r2SCAN predicts that a Zn atom (neighbours O at 1.90, 1.97 and 2.06 Å; H at 1.63 Å; nearest metal Zn at 2.83 Å; 1.63 Å from the defect) at an O vacancy holding one H (charge +1; as H on metal; the missing O was bonded to 1 Ga and 2 Zn; nearest metals Zn at 1.7 Å, Zn at 1.9 Å, Ga at 2.4 Å, Zn at 2.8 Å and Zn at 2.8 Å) in amorphous Ga-Zn-O with Ga:Zn = 1:5 (remark: not checked against measurements; a learned potential made the glass; without the cell's charged background, about 0.2 eV higher per unit of positive charge; with the core hole its sign may differ) has an initial-state contribution to the Zn 1s binding energy shift from the average over Zn atoms in the defect-free film of 0.89 eV and an initial-state contribution to the Zn 1s binding energy shift, referenced to the same atom with no defect present of 0.85 eV.
r2SCAN predicts that a Zn atom (bonded to 4 O; 2.97 Å from the defect) at an O vacancy (charge +2; the missing O was bonded to 1 In, 2 Ga and 1 Zn; nearest metals In at 2.0 Å, Ga at 2.3 Å, Zn at 2.4 Å, Ga at 2.4 Å and In at 2.7 Å) in amorphous 1:3:2 indium-gallium-zinc oxide (remark: not checked against measurements; a learned potential made the glass; includes a lasting rearrangement of the glass; without the cell's charged background, about 0.2 eV higher per unit of positive charge; with the core hole its sign may differ) has an initial-state contribution to the Zn 1s binding energy shift from the average over Zn atoms in the defect-free film of 0.08 eV and an initial-state contribution to the Zn 1s binding energy shift, referenced to the same atom with no defect present of -0.10 eV.
r2SCAN gives a Zn atom (bonded to 4 O; 3.36 Å from the defect) at interstitial H (charge -1; as H on metal; nearest metals Zn at 1.7 Å, In at 1.9 Å, Zn at 2.7 Å, Zn at 2.8 Å and Zn at 3.0 Å) in amorphous In-Zn oxide (In:Zn = 1:5) (remark: not checked against measurements; a learned potential made the glass; usually not the lowest form at this charge; includes a lasting rearrangement of the glass; without the cell's charged background, about 0.2 eV higher per unit of positive charge; with the core hole its sign may differ) an initial-state contribution to the Zn 1s binding energy shift from the average over Zn atoms in the defect-free film of -0.11 eV and an initial-state contribution to the Zn 1s binding energy shift, referenced to the same atom with no defect present of 0.18 eV.
r2SCAN predicts that a Zn atom (bonded to 5 O; 3.81 Å from the defect) at an O vacancy holding one H (charge +1; as H on metal; the missing O was bonded to 1 In, 1 Ga and 1 Zn; nearest metals Zn at 1.9 Å, In at 2.2 Å, In at 3.0 Å, Zn at 3.1 Å and Zn at 3.1 Å) in amorphous 2:1:3 indium-gallium-zinc oxide (remark: not checked against measurements; a learned potential made the glass; includes a lasting rearrangement of the glass; without the cell's charged background, about 0.2 eV higher per unit of positive charge; with the core hole its sign may differ) has an initial-state contribution to the Zn 1s binding energy shift from the average over Zn atoms in the defect-free film of -0.63 eV and an initial-state contribution to the Zn 1s binding energy shift, referenced to the same atom with no defect present of -0.05 eV.
r2SCAN gives a Zn atom (bonded to 5 O; to 4 O without the defect; 2.56 Å from the defect) at interstitial H (charge -1; as a hydroxyl; nearest metals Zn at 2.6 Å, In at 2.9 Å, In at 2.9 Å, Ga at 3.0 Å and In at 3.1 Å) in amorphous 3:1:1 indium-gallium-zinc oxide (remark: not checked against measurements; a learned potential made the glass; it may ionize in a larger cell; metals trap two of the electrons, and in HSE06 such forms are almost never as stable as charge +1; without the cell's charged background, about 0.2 eV higher per unit of positive charge; with the core hole its sign may differ) an initial-state contribution to the Zn 1s binding energy shift from the average over Zn atoms in the defect-free film of -0.29 eV and an initial-state contribution to the Zn 1s binding energy shift, referenced to the same atom with no defect present of -0.43 eV.
r2SCAN predicts that a Zn atom (bonded to 3 O and 1 H; to 3 O without the defect; 2.17 Å from the defect) at interstitial H (charge -1; as H on metal; nearest metals Zn at 1.7 Å, In at 1.9 Å, Zn at 2.2 Å, Zn at 3.3 Å and Zn at 3.3 Å) in amorphous 5:1:6 indium-gallium-zinc oxide (remark: not checked against measurements; a learned potential made the glass; usually not the lowest form at this charge; without the cell's charged background, about 0.2 eV higher per unit of positive charge; with the core hole its sign may differ) has an initial-state contribution to the Zn 1s binding energy shift from the average over Zn atoms in the defect-free film of 0.34 eV and an initial-state contribution to the Zn 1s binding energy shift, referenced to the same atom with no defect present of -0.49 eV.
r2SCAN gives a Zn atom (neighbours O at 1.94, 1.99, 2.01 and 2.41 Å; H at 1.63 Å; nearest metal In at 2.95 Å; 1.63 Å from the defect) at an O vacancy with one H 2.6 Å away (charge -1; as H on metal; the missing O was bonded to 2 In and 1 Zn; the metals nearest to the vacant site are Zn at 1.7 Å, In at 1.7 Å, In at 1.9 Å, In at 3.2 Å and Zn at 3.7 Å) in amorphous In-Zn-O with In:Zn = 1:2 (remark: not checked against measurements; a learned potential made the glass; metals trap two of the electrons, and in HSE06 such forms are almost never as stable as charge +1; without the cell's charged background, about 0.2 eV higher per unit of positive charge; with the core hole its sign may differ) an initial-state contribution to the Zn 1s binding energy shift from the average over Zn atoms in the defect-free film of 0.27 eV and an initial-state contribution to the Zn 1s binding energy shift, referenced to the same atom with no defect present of 0.10 eV.
r2SCAN predicts that a Zn atom (bonded to 4 O; 3.54 Å from the defect) at interstitial H (charge +1; as a hydroxyl; nearest metals Ga at 2.5 Å, Zn at 2.6 Å, Ga at 3.2 Å, Zn at 3.3 Å and Ga at 3.3 Å) in amorphous Ga-Zn-O with Ga:Zn = 2:1 (remark: not checked against measurements; a learned potential made the glass; includes a lasting rearrangement of the glass; without the cell's charged background, about 0.2 eV higher per unit of positive charge; with the core hole its sign may differ) has an initial-state contribution to the Zn 1s binding energy shift from the average over Zn atoms in the defect-free film of 0.91 eV and an initial-state contribution to the Zn 1s binding energy shift, referenced to the same atom with no defect present of 0.00 eV.
r2SCAN gives a Zn atom (bonded to 4 O; 2.90 Å from the defect) at an O vacancy with one H 3.5 Å away (charge -1; as H on metal; the missing O was bonded to 1 In and 3 Zn; the metals nearest to the vacant site are Zn at 1.5 Å, Zn at 2.0 Å, Zn at 2.1 Å, In at 2.1 Å and In at 3.5 Å) in amorphous In-Zn-O with In:Zn = 1:3 (remark: not checked against measurements; a learned potential made the glass; it may ionize in a larger cell; metals trap two of the electrons, and in HSE06 such forms are almost never as stable as charge +1; without the cell's charged background, about 0.2 eV higher per unit of positive charge; with the core hole its sign may differ) an initial-state contribution to the Zn 1s binding energy shift from the average over Zn atoms in the defect-free film of 0.15 eV and an initial-state contribution to the Zn 1s binding energy shift, referenced to the same atom with no defect present of 0.11 eV.
r2SCAN predicts that a Zn atom (bonded to 4 O; 2.42 Å from the defect) at an O vacancy holding two H (charge 0; as two H on metals; the missing O was bonded to 2 Ga and 1 Zn; nearest metals Ga at 1.8 Å, Ga at 2.4 Å, Zn at 2.6 Å, Ga at 3.0 Å and Ga at 3.6 Å) in amorphous In-Ga-Zn oxide (In:Ga:Zn = 1:4:1) (remark: not checked against measurements; a learned potential made the glass; includes a lasting rearrangement of the glass; with the core hole its sign may differ) has an initial-state contribution to the Zn 1s binding energy shift from the average over Zn atoms in the defect-free film of 0.54 eV and an initial-state contribution to the Zn 1s binding energy shift, referenced to the same atom with no defect present of 0.52 eV.
r2SCAN gives a Zn atom (bonded to 4 O; 2.66 Å from the defect) at interstitial H (charge -1; as H on metal; nearest metals In at 1.9 Å, In at 2.0 Å, Zn at 2.7 Å, In at 3.2 Å and In at 3.4 Å) in amorphous In-Zn-O with In:Zn = 5:1 (remark: not checked against measurements; a learned potential made the glass; usually not the lowest form at this charge; without the cell's charged background, about 0.2 eV higher per unit of positive charge; with the core hole its sign may differ) an initial-state contribution to the Zn 1s binding energy shift from the average over Zn atoms in the defect-free film of 0.52 eV and an initial-state contribution to the Zn 1s binding energy shift, referenced to the same atom with no defect present of 0.08 eV.
r2SCAN gives a Zn atom (bonded to 4 O; 3.66 Å from the defect) at an O vacancy holding two H (charge +2; as one H on metal and a hydroxyl; the missing O was bonded to 1 Ga and 2 Zn; nearest metals Ga at 1.7 Å, Zn at 2.1 Å, Zn at 2.1 Å, Zn at 2.9 Å and Zn at 3.8 Å) in amorphous Ga-Zn-O with Ga:Zn = 1:1 (remark: not checked against measurements; a learned potential made the glass; without the cell's charged background, about 0.2 eV higher per unit of positive charge; with the core hole its sign may differ) an initial-state contribution to the Zn 1s binding energy shift from the average over Zn atoms in the defect-free film of 0.19 eV and an initial-state contribution to the Zn 1s binding energy shift, referenced to the same atom with no defect present of 0.06 eV.